DFT results

BaSr2Cu [R3m], Ca substituting for Sr (site 2 of 2), 1 in 14
functional: DFT-LDA
density of states within about 0.4 eV of the Fermi level: 1.067 states/eV per atom

Al₄La₂Pd₃Pt [P4̄m2], Si replacing Al (site 2 of 3), substituted fraction x = 1/16
functional: HISS
density of states within about 0.4 eV of the Fermi level: 0.548 states/eV per atom

Sn₂Ta₅V [P4̄m2], Nb replacing vanadium, substituted fraction x = 1/4
functional: hybrid DFT (HSE06)
density of states within about 0.4 eV of the Fermi level: 0.794 states/eV per atom

Si₈Ta₂TiZr [Pmm2], Hf replacing Ta (site 2 of 2), substituted fraction x = 1/8
functional: hybrid DFT (HSE06)
density of states within about 0.4 eV of the Fermi level: 0.317 states/eV per atom

P₃Ti₅ [P6₃/mcm], neutral P interstitial, supercell of 32 atoms
functional: DFT (r2SCAN)
density of states within about 0.4 eV of the Fermi level: 0.658 states/eV per atom

ζ′-Au₅Sn, Be replacing Au (next to 10 Au and 2 Sn), substituted fraction x = 1/20
functional: DFT (PBEsol)
density of states within about 0.4 eV of the Fermi level: 0.281 states/eV per atom

AgNi₂PdSc₄ [R3̄m], neutral Ni vacancy, supercell of 32 atoms
functional: DFT (PBEsol)
density of states within about 0.4 eV of the Fermi level: 0.789 states/eV per atom

AuCuMg₃Y₂ [Amm2]
functional: DFT (r2SCAN)
density of states within about 0.4 eV of the Fermi level: 0.594 states/eV per atom
energy of mixing from Mg3Y2Cu2 and Mg3Y2Au2 in the Cmmm structure: -3.103 meV/atom